Simulation summary

- tetragonal HgTe (#136), (001) biaxial strain, ε∥ = +1.5%, ε⊥ = 0: r2SCAN meta-GGA strain-induced change in total energy 3.818 meV/atom, mean in-plane stress (negative in compression) 1.049 GPa
- tetragonal Cs₂K₂Mg₄SbAs₃ (#107), -1.5% biaxial strain parallel to (001): mBEEF strain-induced change in total energy 2.579 meV/atom, mean in-plane stress (negative in compression) -0.870 GPa